{"formula": "LiBH4", "sg": "Pnma", "xc": "BSE on r2SCAN", "linear dichroism in Li K-edge XAS [Mb]": 16.800, "BSE core-exciton binding energy of the first Li K-edge peak [eV]": 2.3}